At the r2SCAN molecular dynamics level, the recoil ejection of Si from the surface of β-Si$_3$N$_4$(10$\bar{1}$0), initially bare, with 2 N replaced by 3 O at 3.0 per nm² (kick along the outward normal to the Si atom, which has 1 Si-N and 3 Si-O bonds to the surface and lies 1.04 Å below the highest atom, 1.32 nm² cell at 0 K, one trajectory after a recoil of 22.08 eV) shows an upward displacement of the Si atom at 42.68 fs of 3.54 angstrom, an upward displacement of the Si atom at 54.22 fs of 4.05 angstrom, an upward displacement of the Si atom at 67.65 fs of 4.55 angstrom and an upward displacement of the Si atom at 82.33 fs of 5.04 angstrom.